Simulation summary

r2SCAN+rVV10 gives one He atom in amorphous Sc2O3 network (at one cell's bottleneck, in a ring of 5 Sc and 5 O atoms, centred 1.62 Å from the nearest atom of the undisturbed glass, closest contact He to O 2.03 Å, at the transition state) (remark: a learned potential made the glass; bonds of the glass change) a highest harmonic frequency of the guest (host atoms fixed) of 720 1/cm and a rigid-host harmonic frequency ω of guest mode 2 (in descending order of frequency) of 580 1/cm.